Calculated properties

r2SCAN+U predicts that RuNiSr2O6 (Fm-3m) has a mean Bader basin volume (Sr) of 15.7 Å³, a mean Bader basin volume (Ni) of 7.9 Å³, a mean Bader basin volume (Ru) of 8.9 Å³ and a mean Bader basin volume (O) of 12.0 Å³.
r²SCAN gives Sn3Ni4Y2 (Cmce) a mean Bader basin volume (Y) of 15.8 Å³, a mean Bader basin volume (Ni) of 16.2 Å³ and a mean Bader basin volume (Sn) of 21.7 Å³.